PbGeSeTe in P4/mmm | PBEsol | lowest Γ-point phonon frequency excluding acoustic modes (imaginary reported as negative): -126.3 1/cm
PdNi3Si4 in Pm, +1.5% biaxial strain in the (100) plane | PBE | computed Eg: 0.00 eV
PbSi₅N₈ in R3̄m | r2SCAN | mean atomic volume: 9.4 Å³/atom
Pd₂PtNi₅ in Cmmm | MACE-MPA-0 (machine-learned potential) | E_form: 0.01 eV atom⁻¹